- H_i point defect near the interface of a-Al₂O₃ on a-SiO₂, d = 2.1 Å from interface 1 into a-Al₂O₃, bonding: 1 O (q = +1), 2 Al (q = -1): HSE (remark: one site in one model; shallow levels aren't counted; its depth differs with its charge) equilibrium charge state for E_F = E_VBM of a-Al₂O₃ 1 e, stable charge state with the Fermi level at the conduction band minimum of a-Al₂O₃ -1 e